| compound | symmetry | system | theory | result |
|---|---|---|---|---|
| MgHfPt2Bi2 | I-42d | (110) surface, 4.6 Å film | PBEsol | mean distance to the closest neighbouring atom 2.634 Å; extent of the slab's atomic coordinates along the surface normal 3.232 Å; smallest interatomic separation 2.507 Å |
| lutetium dodecaboride | No. 225 | (001) face, 3.7 Å film | r2SCAN | mean distance to the closest neighbouring atom 1.736 Å; extent of the slab's atomic coordinates along the surface normal 2.475 Å; smallest interatomic separation 1.647 Å |
| Pb5SSe2Te2 | No. 71 | (100) face, 8.8 Å film | HSE06 | mean distance to the closest neighbouring atom 2.869 Å; extent of the slab's atomic coordinates along the surface normal 7.053 Å; smallest interatomic separation 2.731 Å |
| La3Ga2Ge4 | No. 12 | (010) face, 8.5 Å film | r2SCAN | mean distance to the closest neighbouring atom 2.741 Å; extent of the slab's atomic coordinates along the surface normal 6.999 Å; smallest interatomic separation 2.472 Å |
| AuAsTe4 | C2/m | (010) surface, 6.3 Å film | r2SCAN | mean distance to the closest neighbouring atom 2.723 Å; extent of the slab's atomic coordinates along the surface normal 4.192 Å; smallest interatomic separation 2.596 Å |
| Sc3AlN4 | No. 59 | (001) face, 12.3 Å film | HSE06 | mean distance to the closest neighbouring atom 2.095 Å; extent of the slab's atomic coordinates along the surface normal 10.63 Å; smallest interatomic separation 1.963 Å |
| VPt4Pd2 | No. 12 | (110) face, 7.0 Å film | r2SCAN | mean distance to the closest neighbouring atom 2.481 Å; extent of the slab's atomic coordinates along the surface normal 6.073 Å; smallest interatomic separation 2.359 Å |
| ZrPd5Zn4 | No. 123 | (101) face, 11.8 Å film | r2SCAN | mean distance to the closest neighbouring atom 2.600 Å; extent of the slab's atomic coordinates along the surface normal 11.30 Å; smallest interatomic separation 2.524 Å |
| Nb2Pd | No. 140 | (100) face, 6.3 Å film | r2SCAN | mean distance to the closest neighbouring atom 2.509 Å; extent of the slab's atomic coordinates along the surface normal 4.128 Å; smallest interatomic separation 2.476 Å |
| TlCdSb | - | (010) film, about 10 Å thick, with In for the outermost Tl | PBEsol | mean distance to the closest neighbouring atom 2.931 Å; vertical height h between the lowest and highest atoms 7.645 Å; first-neighbor distance from a substitutional site to the film's host atoms 3.196 Å |
| InGa3N2Sb2 | No. 160 | (11-20) face, 3.8 Å film | r2SCAN | mean distance to the closest neighbouring atom 2.167 Å; extent of the slab's atomic coordinates along the surface normal 3.283 Å; smallest interatomic separation 1.859 Å |
| Hf4NbN4 | No. 87 | (001) face, 6.8 Å film | r2SCAN | mean distance to the closest neighbouring atom 2.184 Å; extent of the slab's atomic coordinates along the surface normal 4.687 Å; smallest interatomic separation 2.160 Å |
| Zr2B | No. 160 | (11-20) face, 9.5 Å film | r2SCAN | mean distance to the closest neighbouring atom 2.416 Å; extent of the slab's atomic coordinates along the surface normal 8.121 Å; smallest interatomic separation 1.796 Å |
| CsCuS | Cmcm | (100) surface, 5.3 Å film | HSE06 | mean distance to the closest neighbouring atom 2.555 Å; extent of the slab's atomic coordinates along the surface normal 3.756 Å; smallest interatomic separation 2.160 Å |
| VMo2C2 | No. 166 | (11-20) face, 10.3 Å film | r2SCAN | mean distance to the closest neighbouring atom 2.034 Å; extent of the slab's atomic coordinates along the surface normal 9.105 Å; smallest interatomic separation 1.944 Å |
| Mn3Co | No. 225 | (110) face, 6.0 Å film | r2SCAN | mean distance to the closest neighbouring atom 2.522 Å; extent of the slab's atomic coordinates along the surface normal 4.918 Å; smallest interatomic separation 2.505 Å |